Simulation summary

formula  space group  theory  calculated energy gap [eV]
triclinic ordered Al₀.₅In₁.₅Se₅  No. 1  rev-vdW-DF2  1.03